Calculated properties

crystal	case	functional	remark	atomic s spin population ρs in the PAW sphere [electrons]	α minus β p-electron population in the atom's PAW sphere [electrons]
a-InGaZnO₄ at a low density of 4.75 g/cm³	O atom (neighbours Zn at 1.92 Å (which has 4 O), In at 2.12 Å (4 O), In at 2.31 Å (4 O), In at 2.32 Å (6 O); 3.49 Å from the defect) at an O vacancy holding one H (charge 0; as H on metal; the missing O was bonded to 3 In; nearest metals In at 2.3 Å, In at 2.3 Å, In at 3.0 Å, Zn at 3.2 Å and Ga at 3.2 Å)	DFT (r2SCAN)	a learned potential made the glass; this form is never the stable one in HSE06	0.012	0.083